| compound | symmetry | case | method | remark | result |
|---|---|---|---|---|---|
| trigonal Sc₃Si₅ | No. 157 | point defect Ga_Si (6-fold site), site fraction 1/15 | hybrid DFT (HSE06) | - | density of states N(E) averaged over approximately E_F ± 0.4 eV 0.278 states/eV per atom |
| Pt3Cu2 | R-3m | (0001) surface, 10.8 Å film | hybrid DFT (HSE06) | doubtful | vacuum work function 5.81 eV |